According to r2SCAN+SOC, Au$_2$RhSr$_8$ (110) (C2/m, #12) (7.6 Å thick film) has an E$_{surf}$ of 0.49 J/m^2.

At the BLYP level, Pt$_2$Ta (110) (Immm, #71) (11.4 Å thick film) (remark: doubtful: it includes the strain energy of another functional's geometry) shows an E$_{surf}$ of 0.88 J/m^2.

According to DFT (LDA), the (100) surface of AgHg2BSe4 (I-4) (14.4 Å film) (remark: doubtful: it includes the strain energy of another functional's geometry) has an E$_{surf}$ of 0.58 J/m^2.

According to DFT-PBEsol, Cs$_2$F$_6$GaRb (110) (Fm$\bar{3}$m, #225) (6.5 Å thick film) has an E$_{surf}$ of 0.28 J/m^2.

At the DFT-PBEsol level, CuFe$_2$Zr$_3$ (110) (P4/mmm, #123) (6.6 Å thick film) shows an E$_{surf}$ of 1.91 J/m^2.

At the CHGNet 0.3.0 (machine-learned potential) level, EuFe$_2$P$_2$ (101) (I4/mmm, #139) (7.1 Å thick film) shows an E$_{surf}$ of 0.83 J/m^2.

At the hybrid DFT (HSE06) level, CGe$_4$ (110) (C2/m, #12) (14.4 Å thick film) (remark: doubtful: it includes the strain energy of another functional's geometry) shows an E$_{surf}$ of 0.98 J/m^2.

According to DFT-PBEsol, the (100) surface of Y2Mo2Ge2C (C2/m) (9.2 Å film) has an E$_{surf}$ of 2.46 J/m^2.

At the DFT (r2SCAN) level, GeNaP (11$\bar{2}$0) (P6$_3$mc, #186) (5.4 Å thick film) shows an E$_{surf}$ of 0.53 J/m^2.

At the vdW-DF3-opt1 level, Fe$_4$Hf$_5$Zn (110) (P4/mmm, #123) (8.8 Å thick film) (remark: doubtful: it includes the strain energy of another functional's geometry) shows an E$_{surf}$ of 2.29 J/m^2.

According to HSE12s, C$_2$La$_2$O (010) (C2/c, #15) (4.3 Å thick film) (remark: doubtful: it includes the strain energy of another functional's geometry) has an E$_{surf}$ of 0.85 J/m^2.

According to hybrid DFT (HSE06), GeNbTi (101) (P4/nmm, #129) (9.7 Å thick film) (remark: doubtful: it includes the strain energy of another functional's geometry) has an E$_{surf}$ of 2.61 J/m^2.